Formula & System & Functional & Remark & Net Mo growth per cycle (400 °C) [atoms/nm²] \\
\hline
thermal ALD of Mo on Mo(110) using sequential pulses of Mo(acac)3, O$_2$ and H$_2$ & doses: 10 Pa for 2 s then 100 Pa for 10 s then 100 Pa for 10 s, with 5 s purges, acac: acetylacetonate & a mean-field microkinetic model on rev-vdW-DF2 (worse than guessing on published processes) & this model missed its lab check; the precursor already loosens a ligand as it lands; the model has no sink for the precursor's carbon, so any that stays limits growth; saturation is unsure, as dense layers rebuild the surface; self-limited growth, with solid MoO2 favoured & 1.4 \\